formula & space group & case & theory & formation energy from the elements [eV/atom] \\
\hline
tetragonal Co2 Si1 V1 & I4/mmm, tetragonal & nonmagnetic calculation & r²SCAN & -0.3 \\